First-principles data

formula  case  theory  remark  energy of mixing from TaS2 and TaSe2 as such sheets [meV/atom]
Ta<sub>3</sub>Se<sub>4</sub>S<sub>2</sub>  two-dimensional structure  MACE-MPA-0 (machine-learned potential)  doubtful: the cell and its end members may not have kept one structure  -1.071
Ta<sub>2</sub>SeS<sub>3</sub>  two-dimensional structure  PET-OMat-S (machine-learned potential)  doubtful: the cell and its end members may not have kept one structure  -3.388